Computed values

compound & space group & system & method & remark & WF [eV] & lab value \\
\hline
Sc2Nb2AuAg & Cm & (010) surface, 7.6 Å film & PBE & - & 3.60 & - \\
CrB & Cmcm & (001) surface, 4.3 Å film & rev-vdW-DF2 & - & 4.93 & CrB (Cmcm): work function 3 eV (thermionic emission) \\
Th2S3-type titanium(III) oxide & Pnma & (0 0 1) slab, 4.1 Å thick layer & PBE & doubtful & 3.74 & Ti2O3 (R-3c): work function 3.9 eV (single crystal, (10-12) face, UHV cleaved) \\
orthorhombic tungsten diphosphide & - & (0 1 0) slab, 11.1 Å thick layer & revPBE & - & 4.72 & - \\
rhombohedral C (carbon) & R-3m & two-dimensional structure, 3-layer & LDA & doubtful & 4.52 & C (graphene): work function 4.5 eV (monolayer, undoped) \\
orthorhombic WMo2Si6 & C222 & (0 0 1) slab, 6.6 Å thick layer & rSCAN & - & 4.30 & - \\
orthorhombic SnSb (tin antimonide) & Pmna & (1 0 0) slab, 12.0 Å thick layer & PBE+D3 & - & 4.08 & - \\
orthorhombic IrNi2Cu & Pmmm & (1 1 0) slab, 6.4 Å thick layer & LDA & doubtful & 5.47 & - \\
cubic strontium disilicide & - & (0 0 1) slab, 6.5 Å thick layer & LAK & - & 3.47 & - \\
Ni3AuIn2 & I4mm & (100) surface, 3.9 Å film & PBEsol & - & 4.58 & - \\
monoclinic CoPtNi & P2/m & (0 0 1) slab, 6.4 Å thick layer & vdW-DF-cx & - & 4.97 & - \\
FeB-type titanium monosilicide & Pnma & (0 1 0) slab, 7.2 Å thick layer & PBE & - & 4.00 & - \\
rutile tungsten dioxide & P42/mnm & (0 0 1) slab, 4.0 Å thick layer & PBE & - & 3.10 & WO2 (P21/c): work function 4.95 eV \\
ZrTiSi2 & - & (100) film, about 7 Å thick (on the ordered crystal's own axes), with Co for the outermost Ti & RPBE & - & 4.03 & - \\
tetragonal ZrCuSiAs & P4/nmm & (1 0 0) slab, 7.3 Å thick layer & LDA & - & 4.78 & - \\
monoclinic Ni2Cu5 & C2/m & (1 0 0) slab, 8.2 Å thick layer & r2SCAN & - & 4.57 & - \\